DFT-r2SCAN gives ThPdAs in P63/mmc a net magnetization of 0.1 Bohr magnetons per atom.

DFT-r2SCAN predicts that KZn2InF6 in P4/mmm, No. 123 has a net magnetization of 0.0 Bohr magnetons per atom.